DFT results

tetragonal IrIn2 (I4/mcm, No. 140), (101) surface, slab thickness = 8.5 Å by HSE03+SOC (remark: doubtful: it includes the strain energy of another functional's geometry) → surface energy σ 0.84 J/m2
hexagonal YbZnSn (P63mc, No. 186), (10-10) surface, slab thickness = 8.0 Å by r²SCAN+SOC (remark: doubtful: it includes the strain energy of another functional's geometry) → surface energy σ 1.24 J/m2
trigonal AuCu3Sn4 (P-3m1, No. 164), (10-10) surface, slab thickness = 7.2 Å by GGA-PBEsol → surface energy σ 0.91 J/m2
tetragonal Y5AuTe4 (I4/m, No. 87), (001) surface, slab thickness = 6.1 Å by PET-OMAD-S (machine-learned potential) → surface energy σ 0.50 J/m2
Cu2Al (I41/amd), (001) surface, 11.1 Å film by r²SCAN+D3(BJ)-ATM → surface energy σ 1.83 J/m2
CsTaSBr4 (C2), (100) surface, 5.6 Å film by vdW-DF-cx (remark: doubtful: it includes the strain energy of another functional's geometry) → surface energy σ 0.14 J/m2
orthorhombic magnesium ditelluride (Pnnm, No. 58), (010) surface, slab thickness = 14.1 Å by PET-OMAD-S (machine-learned potential) → surface energy σ 0.32 J/m2
Nb4VMn5 (P4/mmm), (101) surface, 8.8 Å film by HSE06 (remark: doubtful: it includes the strain energy of another functional's geometry) → surface energy σ 3.56 J/m2
rhombohedral NaLuSe2 (R-3m, No. 166), (11-20) surface, slab thickness = 8.0 Å by GGA-PBEsol → surface energy σ 0.74 J/m2
hexagonal LaPdIn (P-62m, No. 189), (10-10) surface, slab thickness = 13.1 Å by r²SCAN+SOC (remark: doubtful: it includes the strain energy of another functional's geometry) → surface energy σ 1.12 J/m2
hexagonal BiSF (P63mc, No. 186), (11-20) surface, slab thickness = 4.0 Å by N12 (remark: doubtful: it includes the strain energy of another functional's geometry) → surface energy σ 0.24 J/m2
BaO (P63/mmc), (10-10) surface, 7.8 Å film by vdW-DF2 (remark: doubtful: it includes the strain energy of another functional's geometry) → surface energy σ 0.49 J/m2
MgSeO4 (I-4), (100) surface, 10.8 Å film by MACE-MPA-0 (machine-learned potential) → surface energy σ 0.37 J/m2
hexagonal calcium zinc oxysulfide (P63mc, No. 186), (11-20) surface, slab thickness = 3.7 Å by HSEsol (remark: doubtful: it includes the strain energy of another functional's geometry) → surface energy σ 0.70 J/m2
monoclinic Ca2WO5 (C2, No. 5), (001) surface, slab thickness = 5.4 Å by GGA-PBEsol → surface energy σ 0.66 J/m2
Co2GaAl (Fm-3m), (110) surface, 4.0 Å film by HSE06 (remark: doubtful: it includes the strain energy of another functional's geometry) → surface energy σ 1.20 J/m2
tetragonal Rh2Pt (I4/mmm, No. 139), (100) surface, slab thickness = 9.5 Å by HSE06 (remark: doubtful: it includes the strain energy of another functional's geometry) → surface energy σ 2.44 J/m2
Ru2CoNi2Al5 (P4mm), (110) surface, 4.2 Å film by r²SCAN → surface energy σ 2.29 J/m2
SrLaIr2Ga2 (P-3m1), (11-20) surface, 8.6 Å film by r²SCAN+rVV10+SOC (remark: doubtful: it includes the strain energy of another functional's geometry) → surface energy σ 1.25 J/m2
tetragonal lithium oxide (P42/mnm, No. 136), (001) surface, slab thickness = 4.6 Å by r²SCAN+D4 (remark: doubtful: it includes the strain energy of another functional's geometry) → surface energy σ 1.43 J/m2
tetragonal Ta2MoMn (P4/mmm, No. 123), (110) surface, slab thickness = 6.6 Å by MACE-MPA-0 (machine-learned potential) → surface energy σ 2.60 J/m2
triclinic Cu3Nb2O8 (P-1, No. 2), (010) surface, slab thickness = 14.4 Å by vdW-DF2 (remark: not the ground state; doubtful: it includes the strain energy of another functional's geometry) → surface energy σ 2.05 J/m2
rhombohedral SnGe8C (R3m, No. 160), (11-20) surface, slab thickness = 7.9 Å by HSE06 (remark: doubtful: it includes the strain energy of another functional's geometry) → surface energy σ 0.73 J/m2
tetragonal ordered MgS0.2Te0.8 (I-4m2, No. 119), (100) surface, slab thickness = 9.0 Å by HSE06 (remark: doubtful: the cells may differ in a second way, such as a distortion that only some of them made, so their differences needn't come from the stated change) → surface energy σ 0.35 J/m2
Hf4MoGe3 (I4/mcm), (101) surface, 7.0 Å film by GGA-PBEsol → surface energy σ 2.06 J/m2
rhombohedral AlP3 (R-3m, No. 166), (0001) surface, slab thickness = 9.1 Å by PET-OMAD-S (machine-learned potential) → surface energy σ 0.36 J/m2
In4Bi (C2/m), (010) surface, 7.0 Å film by rMS-RPBEl (remark: doubtful: it includes the strain energy of another functional's geometry) → surface energy σ 0.28 J/m2
hexagonal Cu2Sn3 (P63/mmc, No. 194), (0001) surface, slab thickness = 18.8 Å by GGA-PBEsol → surface energy σ 0.71 J/m2
tetragonal CaCo2BP (I4mm, No. 107), (100) surface, slab thickness = 5.4 Å by GGA-PBEsol → surface energy σ 2.06 J/m2
trigonal MgBeSe2 (P3m1, No. 156), (11-20) surface, slab thickness = 9.7 Å by SevenNet-l3i5 (machine-learned potential) → surface energy σ 0.26 J/m2
monoclinic Co4Al5Si (C2/m, No. 12), (010) surface, slab thickness = 4.0 Å by HSE06 (remark: doubtful: it includes the strain energy of another functional's geometry) → surface energy σ 2.00 J/m2
orthorhombic Rb2AgNbS4 (Fddd, No. 70), (010) surface, slab thickness = 10.1 Å by GGA-PBEsol → surface energy σ 0.24 J/m2